r2SCAN predicts that corundum-type Mg4Ta2O9 [P-3c1] has a calculated density of 6.20 g/cc, an energy relative to competing phases of -24 meV atom⁻¹ and an atomization energy per atom of 6.32 eV per atom.